Fe$_{2}$Ni$_{3}$Pt$_{3}$ (Pmm2), +0.8% (001) biaxial strain | PBEsol | magnetic moment: 1.19 μ_B/atom
MgZn2O3 (I-4m2), -2.4% biaxial strain in the (001) plane | vdW-DF-C09 (remark: without LO-TO splitting) | ω$_{max}$(Γ): 625 cm-1